Computed values

Task: estimate the r²SCANh result for Bi8Zr3Ti5O28 [P1, No. 1].
Answer: high-frequency dielectric constant ε∞ 5.44, frequency of the lowest Γ-point optical mode 32 cm⁻¹ and highest optical phonon frequency for q → 0 including the nonanalytic term 796 cm⁻¹

Task: estimate the DFT-HSE06 result for La2CuThO6 [P4/mmm].
Answer: calculated Eg 2.24 eV

Q: What does HSE06, on the structure from r²SCAN+U, of the electrons alone, at long wavelengths give for Fe5NbO10 [P-1, No. 2]?
A: The refr. index is 2.401 and the optical anisotropy Δn is 0.165.

Task: estimate the DFT-r2SCAN result for Mg2OsAg [Fm-3m, No. 225].
Answer: mass density 8.99 g cm⁻³, formation energy with respect to competing phases 366 meV per atom, cohesive energy per atom 3.39 eV atom⁻¹ and D(EF) 0.49 per eV per atom

Q: What does r²SCAN+rVV10 give for In4S5 [R-3m, No. 166]?
A: The net spin moment is 0.00 μB/atom.

Q: What does DFT-r2SCAN give for Ag3AsS4 [Pmn21, No. 31]?
A: The calculated Eg is 0.85 eV.

Q: What does DFT-r2SCAN give for MoGaAl4 [P6322]?
A: The net spin moment is 0.00 μB/atom.

Q: What does r²SCAN+U give for MnSnGeO6 [P-31c, No. 163] (remark: without scattering by spins)?
A: The κph,a (300 K, r2SCAN+U BTE) is 29.84 W/(m·K), the lattice thermal conductivity along the b axis at 300 K (BTE, r2SCAN+U) is 29.84 W/(m·K), the r²SCAN+U Boltzmann transport lattice thermal conductivity κ_lat along [001] at 300 K is 28.58 W/(m·K), the largest eigenvalue of κ_lat (r2SCAN+U, phonon BTE, T = 300 K) is 29.84 W/(m·K) and the average lattice thermal conductivity of the isotopically pure crystal at 300 K (BTE, r2SCAN+U) is 30.56 W/(m·K).

Task: estimate the DFT-r2SCAN result for Mn5Fe3Si16 [Cm, No. 8].
Answer: bulk elastic modulus 168 GPa

Task: estimate the r²SCAN+U with independent particles and r²SCAN+U's gap, where absorption reaches 1 per μm result for TbCuO3 [Pnma, No. 62] (remark: by direct transitions alone, 0.16 eV above the indirect gap).
Answer: photon energy at α = 1 × 10⁴ cm⁻¹ 1.21 eV

Task: estimate the ensemble Monte Carlo (on r²SCAN's valleys corrected by HSE06) result for Mg2Ga2SeS4 [P-3m1] (bands: hse06, direction: fastest, kelvin: 600, field: 100, length: 50).
Answer: Monte Carlo electron mobility along the field at 600 K 130 cm² V⁻¹ s⁻¹

Q: What does DFT-r2SCAN give for Co4Be17Al3 [I-42m, No. 121]?
A: The heat of formation is -0.28 eV atom⁻¹.

Task: estimate the DFT-r2SCAN result for KTaSi2O7 [P4bm, No. 100].
Answer: heat of formation -3.01 eV atom⁻¹

Q: What does DFT-r2SCAN give for NaBa4Be2Zr2B6O18ICl2 [P42nm, No. 102]?
A: The electronic contribution to the dielectric constant from r2SCAN is 3.11.

Task: estimate the DFT-r2SCAN result for FePdP [P-62m, No. 189].
Answer: heat of formation -0.23 eV atom⁻¹

Q: What does r²SCAN+DMFT at 600 K with no U on the anions, paramagnetic, at long wavelengths give for rock-salt NiO?
A: The static electronic refractive index (DFT+DMFT) is 1.98.
Experimentally, it has a refractive index of 2.27 (bunsenite, rock-salt, at 671 nm).